DFT results

r2SCAN predicts that N_i–H_i in baddeleyite-type hafnium(IV) oxide (remark: the host may rearrange around H_i–N_i(-4); H_i–N_i(-4) may not be converged; H_i–N_i can rearrange into a lower defect; N_i(-3) can rearrange into a lower defect; the host may rearrange around N_i(-3); N_i can rearrange into a lower defect) has an E_b (> 0 is attractive) for (H_i-N_i)[4−] formed from H_i[−] + N_i[3−] of -0.31 eV.

HSE06 gives Sr_Zr–F_O in baddeleyite (zirconium(IV) oxide) (remark: the host may rearrange around Sr_Zr(0)) an E_b (> 0 is attractive) for neutral pair from neutral constituents of 4.28 eV.

HSE06 predicts that Hf_Al–Hf_Al in θ-aluminum(III) oxide (space group C2/m) (remark: the host may rearrange around Hf_Al–Hf_Al(-1)) has an E_b (> 0 is attractive) for (Hf_Al-Hf_Al)[−] formed from Hf_Al[−] + Hf_Al[0] of 0.93 eV.